{"compound": "ferroelectric Pca2_1 HfO2(111) film sandwiched between Ru(0001) electrodes under short-circuit conditions", "system": "monodomain layer 8 cation planes thick, abrupt junctions, hcp Ru strained to be commensurate with it, P taken as the difference from cubic fluorite", "method": "PBEsol with a finer k-mesh on r²SCAN+rVV10 geometries", "remark": "the same calculation in HSE06 missed its lab check", "Schottky barrier for electrons Φ_Bn (P away from the contact) [eV]": 1.82, "Schottky barrier for electrons Φ_Bn (P toward the contact) [eV]": 2.04, "hole SBH at the interface on the tail side of the polarization vector [eV]": 2.55, "hole Schottky barrier height with polarization pointing toward the interface [eV]": 2.33}
{"compound": "a shorted capacitor of polar (Pca21) HfO2 (001) between Mo(110) electrodes", "system": "10 cation planes thick, bcc Mo strained to fit the film, abrupt single-domain model, polarization counted from cubic fluorite", "method": "PBEsol with a finer k-mesh on r²SCAN+rVV10 geometries", "remark": "the same calculation in HSE06 missed its lab check", "Schottky barrier for electrons Φ_Bn (P away from the contact) [eV]": 1.65, "Schottky barrier for electrons Φ_Bn (P toward the contact) [eV]": 2.08, "hole SBH at the interface on the tail side of the polarization vector [eV]": 2.74, "hole Schottky barrier height with polarization pointing toward the interface [eV]": 2.31}
{"compound": "a shorted capacitor of polar (Pca21) Hf0.5Zr0.5O2 (001) between Nb(001) electrodes", "system": "8 cation planes thick, ordered alloy, bcc Nb strained to fit the film, abrupt single-domain model, polarization counted from cubic fluorite", "method": "PBEsol on r²SCAN+rVV10 geometries", "remark": "the same calculation in HSE06 missed its lab check", "Schottky barrier for electrons Φ_Bn (P away from the contact) [eV]": 1.16, "Schottky barrier for electrons Φ_Bn (P toward the contact) [eV]": 0.89, "hole SBH at the interface on the tail side of the polarization vector [eV]": 2.88, "hole Schottky barrier height with polarization pointing toward the interface [eV]": 3.14}
{"compound": "short-circuited metal-insulator-metal stack (metal: Mo(110), insulator: wurtzite Al0.67Sc0.33N(0001))", "system": "8 cation planes thick, ordered alloy with zigzag chains of the rarer cation, at -1% biaxial strain, bcc Mo strained to fit the film, abrupt single-domain model", "method": "PBEsol with a finer k-mesh on r²SCAN+rVV10 geometries", "remark": "the same calculation in HSE06 missed its lab check; the electrode is strained by up to 5.3%", "Schottky barrier for electrons Φ_Bn (P away from the contact) [eV]": 0.79, "Schottky barrier for electrons Φ_Bn (P toward the contact) [eV]": 0.72, "hole SBH at the interface on the tail side of the polarization vector [eV]": 2.04, "hole Schottky barrier height with polarization pointing toward the interface [eV]": 2.11}